Computed values

We ran DFT (r2SCAN) on the (10-11) facet of Ca4Ag2Ga (space group R-3m) (8.8 Å thin film) and found that its density of states N(E) averaged over approximately E_F ± 0.2 eV is 0.494 states/eV per atom.
We ran DFT (PBEsol) on Mg2ScPd (space group F-43m) and found that its density of states N(E) averaged over approximately E_F ± 0.2 eV is 0.856 states/eV per atom, its Fermi velocity averaged over the Fermi surface is 3.543 10⁵ m/s, its shear modulus (VRH average) is 26.61 GPa, its modulus of elasticity (Hill average) is 71.41 GPa, its elastic stiffness c11 is 92.78 GPa and its elastic stiffness c12 is 66.63 GPa.